Computed values

- CoAl (110)/Ta-ended TaB2 (0001) stack: r²SCAN+rVV10 work of separation W_sep 5.04 J/m^2, work of adhesion (limited to the metal's work of cohesion) 5.04 J/m^2, contact angle 27 °, metal–substrate distance 2.11 Å
- tetragonal BaTiO3 (100) (distorted by relaxation)/SrRuO3 (010) interface: r²SCAN+rVV10 (remark: carriers leaked into the film; an idealized interface; this method failed its lab check) clamped-ion inverse interface capacitance 3.2 m²/F, ΔEOT (frozen ions) 1.1 Å
- interface between Os and SiGe (001): r²SCAN with HSE06 band edges Schottky barrier Φn 0.63 eV, Schottky barrier Φp 0.40 eV
- VNi2 on CdZnTe2(001): r2SCAN meta-GGA areal energy density of the interface 1.26 J/m^2
- Ti4O5 (100)/SmSI (0001) interface: r²SCAN+rVV10 (remark: this method failed a lab check: work of separation) work of separation W_sep 0.46 J/m^2
- amorphous Ti0.8Nb0.2O2.1 on SiGe3: r2SCAN meta-GGA (remark: a learned potential made the glass; this method failed its lab check) volumetric mass density of the gate dielectric 3.519 g/cm³, insulator ε∞ 4.627
- Fe3Ir on a-SiO2: r²SCAN with HSE06 band edges (remark: a learned potential made the glass; doubtful) Schottky barrier Φp 4.876 eV
- interface between Ni3Ge and 3C-SiC (001): r²SCAN with HSE06 band edges (remark: this method failed its lab check) Schottky barrier Φn 0.70 eV, Schottky barrier Φp 1.52 eV
- Cu2WS4 on GaSe: r²SCAN+rVV10 with HSE06 band edges Ec(top layer) - Ec(bottom layer) -0.503 eV
- cubic ZnS (100)/Cu2HgGeS4 (001) interface: r²SCAN+rVV10 work of separation W_sep 1.22 J/m^2, d_min (film–substrate) 2.27 Å, interfacial dipole energy 0.70 eV
- PtTe contact to ML antimonene: r²SCAN+rVV10 Wad (unrelaxed) 0.400 J/m^2, interlayer spacing at the contact 3.119 Å, contact work function 4.763 eV, shift of the vacuum level caused by the 2D overlayer -0.225 eV
- Al0.0625Ga0.9375As0.5Sb0.5–In0.4375Al0.5625As0.8125Sb0.1875 heterointerface on a (001) AlP0.3125Sb0.6875 substrate: HSE06 with spin–orbit coupling Ec(second layer) - Ec(first layer) 0.104 eV, Ev(first layer) - Ev(second layer) 0.478 eV, calculated energy gap of the first layer 0.704 eV, calculated energy gap of the second layer 1.286 eV
- (101)-oriented TiSi contact on (001)-oriented silicon, with tellurium substituted for silicon at the interface, 0.84×10¹⁴ cm⁻²: r2SCAN meta-GGA (remark: a nearly equal site gives another shift; an idealized interface; this method failed its lab check) energy change on moving the impurity from bulk silicon to the interface -1.65 eV, E(solute at interface) − E(solute in bulk TiSi) -1.56 eV, ΔφBn, doped minus clean interface -0.31 eV
- substitutional Ni on the Ti site at the C49-TiSi2(021)/Si(110) interface, 0.6×10¹⁴ cm⁻²: r2SCAN meta-GGA (remark: another sort of site lies lower; a nearly equal site gives another shift; the contact is strongly strained; an idealized interface; this method failed its lab check) dopant segregation energy, C49-TiSi2 bulk to interface -1.26 eV
- a-SiO2/largely crystalline HfO2 stack with a dipole layer of 75% Al/25% Ho oxide: r²SCAN with HSE06's opening (remark: a learned potential made the glass; 4f levels left out) calculated slab band-gap energy 4.944 eV
- interface between Ni2Si and Si (111): r2SCAN meta-GGA areal energy density of the interface 0.51 J/m^2